Computed values

When the tetragonal HfNb2Ga2(100) surface (P4/mbm, No. 127) (film 7.0 angstroms in thickness) is calculated with vdW-DF-C09, the work function is 3.79 eV.
We ran HISS on the tetragonal CaRuSn(100) surface (P4/nmm, No. 129) (film 13.5 angstroms in thickness) and found that its work function is 3.67 eV.
We ran r²SCAN on the trigonal Ti3Co2Cu(10-10) surface (P-3m1, No. 164) (film 10.9 angstroms in thickness) (remark: doubtful) and found that its work function is 3.59 eV.
We ran PBEsol on the monoclinic Ru2Co3(100) surface (C2/m, No. 12) (film 10.9 angstroms in thickness) (remark: doubtful) and found that its work function is 4.80 eV.
When the (100) surface of Ta4WC5 (C2/m) (4.5 Å film) is calculated with PBEsol, the work function is 4.45 eV.
When the (100) surface of LaNbPO (P4/nmm) (6.0 Å film) is calculated with HISS, the work function is 3.27 eV.
We ran HSE06 on a thin (100)-oriented layer of AuIn8Bi2 (~8 Å thick, indexed on the ordered crystal's axes, outermost In replaced by Sn) and found that its work function is 4.13 eV.
When the tetragonal Au3SnSb2(100) surface (I4/mmm, No. 139) (film 8.0 angstroms in thickness) is calculated with r²SCAN, the work function is 4.62 eV.
When the rhombohedral Cu6Zn(10-11) surface (R-3, No. 148) (film 4.2 angstroms in thickness) is calculated with HSE06, the work function is 3.99 eV.
We ran HSE06 on the tetragonal Sn4BiTe5(110) surface (I4/m, No. 87) (film 7.0 angstroms in thickness) (remark: doubtful) and found that its work function is 3.79 eV.
When the (110) surface of Ta2Ir2AlSb (I-42d) (6.4 Å film) is calculated with r²SCAN, the work function is 4.38 eV.
We ran PBEsol on the (001) surface of Ti2NbAl9 (Immm) (5.7 Å film) and found that its work function is 4.42 eV.